Computed values

BiGaO2S (No. 99) | vdW-DF2 | hole mass (harmonic mean over directions): 0.813 m_e | shear modulus (Hill average): 35.10 GPa | Young's modulus (Hill average): 92.02 GPa | elastic constant C11: 136.8 GPa | elastic constant C12: 88.99 GPa
Cd3HgZn2Se6 (No. 8) | r²SCAN | hole mass (harmonic mean over directions): 0.216 m_e | highest zone-centre vibration of the computed cell: 211.6 cm⁻¹
CSbO3 (No. 166) | r²SCAN+D3(BJ) (remark: doubtful) | hole mass (harmonic mean over directions): 0.992 m_e
RbKCl2 (No. 225) | SOGGA | hole mass (harmonic mean over directions): 1.337 m_e | shear modulus (Hill average): 11.11 GPa | Young's modulus (Hill average): 28.29 GPa | elastic constant C11: 47.64 GPa | elastic constant C12: 7.40 GPa [lab value: K0.5Rb0.5Cl (alloy, rock salt, Fm-3m): shear modulus 8.34 GPa (300 K, Hill average from single-crystal constants, resonance)]
CdAl2O4 (No. 62) | PBEsol (remark: doubtful) | hole mass (harmonic mean over directions): 3.358 m_e
SnSi5C6 (No. 156) | r²SCAN | hole mass (harmonic mean over directions): 0.607 m_e
HgSc4Sb4S (No. 160) | r²SCAN (remark: doubtful) | hole mass (harmonic mean over directions): 1.386 m_e
Na2LiMoF6 (No. 225) | HISS (remark: doubtful) | hole mass (harmonic mean over directions): 5.104 m_e
NaC2O2 (C2/m) | OFR2 | hole mass (harmonic mean over directions): 2.742 m_e
SrGeSO6 (No. 149) | PBEsol (remark: doubtful) | hole mass (harmonic mean over directions): 4.611 m_e
AuIrO2 (No. 194) | r²SCAN+SOC | hole mass (harmonic mean over directions): 3.353 m_e
Sr2In2Si2PN5 (No. 1) | PBEsol (remark: doubtful) | hole mass (harmonic mean over directions): 1.827 m_e
K2ThSb2 (No. 164) | PBEsol (remark: doubtful) | hole mass (harmonic mean over directions): 0.441 m_e
Pt3S4O2 (No. 146) | LDA | hole mass (harmonic mean over directions): 0.981 m_e
InGa4Sb5 (No. 44) | r²SCAN+D3(BJ) (remark: doubtful: the gap is so narrow that the bands may be inverted) | hole mass (harmonic mean over directions): 0.044 m_e
K2GaF5 (No. 123) | SG4 (remark: doubtful) | hole mass (harmonic mean over directions): 4.201 m_e
Sr2SeF2 (I4/mmm) | HLE17 | hole mass (harmonic mean over directions): 1.052 m_e
AgZn2AlSeS3 (No. 8) | r²SCAN (remark: doubtful) | hole mass (harmonic mean over directions): 0.572 m_e
Li3AuSe2 (R-3c) | PBEsol+D3(BJ) | hole mass (harmonic mean over directions): 0.556 m_e
GaAl2BAs4 (No. 160) | WC | hole mass (harmonic mean over directions): 0.153 m_e
BaSrSe2O6 (No. 148) | r²SCAN | hole mass (harmonic mean over directions): 2.276 m_e
MgCdVO4 (Cm) | r²SCAN+D3(BJ) (remark: doubtful) | hole mass (harmonic mean over directions): 4.016 m_e
BeHgS2 (No. 160) | PBEsol | hole mass (harmonic mean over directions): 0.332 m_e | shear modulus (Hill average): 28.69 GPa | Young's modulus (Hill average): 75.74 GPa | Poisson's ratio (Hill average): 0.320 | longitudinal speed of sound in a polycrystal: 4.288 km/s
NaRbBi2Se4 (No. 5) | PBEsol+D3(BJ) (remark: doubtful) | hole mass (harmonic mean over directions): 1.289 m_e
Mg2Zn2STe3 (No. 25) | r²SCAN | hole mass (harmonic mean over directions): 0.505 m_e
InBN2 (No. 115) | MS-B86bl | hole mass (harmonic mean over directions): 0.299 m_e
PbCaF4 (No. 123) | SCAN+rVV10 | hole mass (harmonic mean over directions): 2.309 m_e
MgGa2Se4 (No. 111) | PBEsol+D3 (remark: doubtful) | hole mass (harmonic mean over directions): 0.843 m_e
Ba3CdO4 (Cmmm) | SOGGA (remark: doubtful) | hole mass (harmonic mean over directions): 0.845 m_e
Lu2Nb2S3O5 (No. 1) | PBEsol | hole mass (harmonic mean over directions): 0.836 m_e | shear modulus (Hill average): 43.44 GPa | Young's modulus (Hill average): 114.8 GPa | highest zone-centre vibration of the computed cell: 735.0 cm⁻¹ | Poisson's ratio (Hill average): 0.322 | longitudinal speed of sound in a polycrystal: 5.070 km/s
Sr3NF3 (No. 221) | LDA | hole mass (harmonic mean over directions): 0.494 m_e | shear modulus (Hill average): 45.12 GPa | Young's modulus (Hill average): 112.3 GPa | elastic constant C11: 164.0 GPa | elastic constant C12: 27.79 GPa
Ca2V2O7 (No. 12) | TASK (remark: doubtful) | hole mass (harmonic mean over directions): 4.112 m_e